Simulation summary

Compound & Case & Theory & Remark & Result \\
\hline
solid Co(C8H12)(C9H7) (C8H12 has SMILES CC1=C(C)C(C)=C1C, C9H7 has SMILES c1cc[c-]2cccc2c1) & molecular P21 phase with a 2-formula-unit primitive cell & rev-vdW-DF2 & - & mean Co-C bond length 2.022 Å; shortest intermolecular C-H contact 2.67 Å; shortest intermolecular H-H contact 2.35 Å; shortest intermolecular C-C contact 3.65 Å \\
solid Co(C14H20Si2) (C14H20Si2 has SMILES C[Si](C)(c1ccc[cH-]1)[Si](C)(C)[c-]1cccc1) & molecular crystal, space group P21, 2 formula units per primitive cell & rev-vdW-DF2 & - & mean Co-C bond length 2.086 Å; shortest intermolecular C-H contact 2.58 Å; shortest intermolecular H-H contact 2.32 Å; shortest intermolecular Si-H contact 3.45 Å; shortest intermolecular Co-C contact 4.31 Å \\
solid Co(C5Me5)2 & molecular crystal, space group Cmce, 2 formula units per primitive cell & rev-vdW-DF2 & the crystal has an imaginary mode & mean Co-C bond length 2.094 Å; shortest intermolecular C-C contact 3.42 Å; shortest intermolecular C-H contact 2.85 Å; shortest intermolecular H-H contact 2.41 Å \\
solid Co2(C8H12O)(CO)6 (C8H12O has SMILES C#CC1(O)CCCCC1) & molecular crystal in the P-1 structure, primitive cell of 4 formula units & rev-vdW-DF2 & - & mean Co-C bond length 1.856 Å; mean bridged Co-Co distance 2.453 Å; shortest intermolecular O-H contact 1.79 Å; shortest intermolecular C-H contact 2.59 Å; shortest intermolecular O-O contact 2.78 Å; shortest intermolecular Co-O contact 3.83 Å \\